Computed values

crystal	system	method	remark	ΔE of the final state (reference: passivated site alone at q = 0 and free H$_{2}$) [eV]
an O dangling bond (backed by one Si) near the interface of SiO2 on Si0.5Ge0.5(001) strained to Si	5.3 Å into the amorphous SiO2 from interface 1, total charge 0, reaction: O-H + H′2 → O-H′ + HH′	HISS	one path at one site in one model; the products have a lower arrangement; the same calculation in HSE06 missed its lab check	0.04